First-principles data

BaCa₂Rh (Cmcm) was studied in r²SCAN (remark: metallic, and in good metals electrons carry most of the heat), where its bulk modulus divided by modulus of rigidity equals 1.76, its vl equals 3.11 km s⁻¹, its S-wave velocity VS equals 1.77 km s⁻¹, its mean sound velocity vm equals 1.97 km s⁻¹, its Debye temperature equals 180 K and its glass limit of κ_lat equals 0.35 W m⁻¹ K⁻¹. Within r2SCAN+U, ZnVF₆ (P1̄) is found to have a bulk modulus divided by modulus of rigidity of 1.04, a vl of 4.00 km s⁻¹, a S-wave velocity VS of 2.60 km s⁻¹, a mean sound velocity vm of 2.85 km s⁻¹, a Debye temperature of 368 K and a glass limit of κ_lat of 0.96 W m⁻¹ K⁻¹. Within r²SCAN, Mg₃RhSn (Cmcm) (remark: metallic, and in good metals electrons carry most of the heat) is found to have a bulk modulus divided by modulus of rigidity of 2.10, a vl of 4.88 km s⁻¹, a S-wave velocity VS of 2.63 km s⁻¹, a mean sound velocity vm of 2.94 km s⁻¹, a Debye temperature of 325 K and a glass limit of κ_lat of 0.78 W m⁻¹ K⁻¹. C₆H₇BrO₄ (P1̄) was studied in r2SCAN+rVV10, where its bulk modulus divided by modulus of rigidity equals 1.53, its vl equals 3.24 km s⁻¹, its S-wave velocity VS equals 1.92 km s⁻¹, its mean sound velocity vm equals 2.12 km s⁻¹, its Debye temperature equals 291 K and its glass limit of κ_lat equals 0.84 W m⁻¹ K⁻¹. Within r²SCAN, Mn (manganese metal) (Cmcm) (remark: metallic, and in good metals electrons carry most of the heat) is found to have a bulk modulus divided by modulus of rigidity of 1.73, a vl of 4.54 km s⁻¹, a S-wave velocity VS of 2.60 km s⁻¹, a mean sound velocity vm of 2.88 km s⁻¹, a Debye temperature of 349 K and a glass limit of κ_lat of 0.89 W m⁻¹ K⁻¹. In the lab, Mn (A12, I-43m) shows a transverse speed of sound of 3280 m/s, or 3.28 km/s. In the lab, Mn (I-43m) shows a Debye temperature of 410 K (calorimetric, low-temperature limit). In the lab, Mn (α, I-43m) shows a longitudinal speed of sound of 5.56 km/s (293 K). Hf₂Ni₃CuAl₂ (P3m1) was studied in r²SCAN (remark: metallic, and in good metals electrons carry most of the heat), where its bulk modulus divided by modulus of rigidity equals 1.87, its vl equals 5.45 km s⁻¹, its S-wave velocity VS equals 3.04 km s⁻¹, its mean sound velocity vm equals 3.39 km s⁻¹, its Debye temperature equals 415 K and its glass limit of κ_lat equals 1.1 W m⁻¹ K⁻¹. Within r²SCAN, Hf2Fe3Si4 (Cmce) (remark: metallic, and in good metals electrons carry most of the heat) is found to have a bulk modulus divided by modulus of rigidity of 1.89, a vl of 5.94 km s⁻¹, a S-wave velocity VS of 3.31 km s⁻¹, a mean sound velocity vm of 3.68 km s⁻¹, a Debye temperature of 461 K and a glass limit of κ_lat of 1.2 W m⁻¹ K⁻¹. PrPtSi (I41md) was studied in r²SCAN (remark: metallic, and in good metals electrons carry most of the heat), where its bulk modulus divided by modulus of rigidity equals 2.85, its vl equals 4.37 km s⁻¹, its S-wave velocity VS equals 2.14 km s⁻¹, its mean sound velocity vm equals 2.40 km s⁻¹, its Debye temperature equals 257 K and its glass limit of κ_lat equals 0.62 W m⁻¹ K⁻¹. Within r²SCAN, Y₂Ag₅Zn₅ (Pmmm) (remark: metallic, and in good metals electrons carry most of the heat) is found to have a bulk modulus divided by modulus of rigidity of 2.44, a vl of 4.30 km s⁻¹, a S-wave velocity VS of 2.21 km s⁻¹, a mean sound velocity vm of 2.48 km s⁻¹, a Debye temperature of 280 K and a glass limit of κ_lat of 0.70 W m⁻¹ K⁻¹. Zr3RuRh2Ga3 (P-62m) was studied in r²SCAN (remark: metallic, and in good metals electrons carry most of the heat), where its bulk modulus divided by modulus of rigidity equals 2.65, its vl equals 5.34 km s⁻¹, its S-wave velocity VS equals 2.68 km s⁻¹, its mean sound velocity vm equals 3.00 km s⁻¹, its Debye temperature equals 349 K and its glass limit of κ_lat equals 0.91 W m⁻¹ K⁻¹. Rh₂RuO₆ (P4₂/mnm) was studied in r²SCAN (remark: metallic, and in good metals electrons carry most of the heat), where its bulk modulus divided by modulus of rigidity equals 2.48, its vl equals 7.56 km s⁻¹, its S-wave velocity VS equals 3.87 km s⁻¹, its mean sound velocity vm equals 4.33 km s⁻¹, its Debye temperature equals 591 K and its glass limit of κ_lat equals 1.8 W m⁻¹ K⁻¹. Within r²SCAN, ordered Sr₀.₈₇₅Ca₀.₁₂₅ (Fm3̄m) (remark: metallic, and in good metals electrons carry most of the heat) is found to have a bulk modulus divided by modulus of rigidity of 1.96, a vl of 2.89 km s⁻¹, a S-wave velocity VS of 1.59 km s⁻¹, a mean sound velocity vm of 1.78 km s⁻¹, a Debye temperature of 139 K and a glass limit of κ_lat of 0.23 W m⁻¹ K⁻¹.